r2SCAN meta-GGA run on hexagonal perovskite BaNiO3, rhenium on the nickel site, 1 in 6 (remark: doubtful) finished: average distance from the dopant site to its 6 nearest neighbors = 1.895 Å
r2SCAN+D3(BJ) run on 4Ha-TaSe2, vanadium on the tantalum site (site 1 of 3), 1 in 12 finished: average distance from the dopant site to its 6 nearest neighbors = 2.559 Å
r2SCAN meta-GGA run on ordered PbS0.5Se0.5 (Pmmm, #47), bromine on the sulfur site (site 1 of 2), 1 in 6 finished: average distance from the dopant site to its 6 nearest neighbors = 3.236 Å, change in cell volume per atom = 2.154 %
DFT (PBEsol) run on Ta2O5 (Pmmn, #59), cerium on the tantalum site, 12.5% Ce finished: average distance from the dopant site to its 6 nearest neighbors = 2.361 Å, change in cell volume per atom = -0.580 %
r2SCAN meta-GGA run on Ta4WTiC6 (P3m1, #156), niobium on the tantalum site (site 2 of 4), 1 in 16 finished: average distance from the dopant site to its 6 nearest neighbors = 2.232 Å
r2SCAN meta-GGA run on layered hexagonal MgMoN2, germanium on the molybdenum site, 25% Ge finished: average distance from the dopant site to its 6 nearest neighbors = 2.024 Å, change in cell volume per atom = -0.464 %
DFT (PBEsol) run on thortveitite-type In2Ge2O7 (C2/m), Co substituting for In, 1 in 6 (remark: doubtful: the run may have ended in a false, metastable or unconverged electronic or spin state) finished: average distance from the dopant site to its 6 nearest neighbors = 2.021 Å, change in cell volume per atom = -2.701 %
r2SCAN meta-GGA run on Hf3Ti4CN6 (R3m, #160), tin on the titanium site (site 3 of 4), 25% Sn finished: average distance from the dopant site to its 6 nearest neighbors = 2.987 Å, change in cell volume per atom = 15.09 %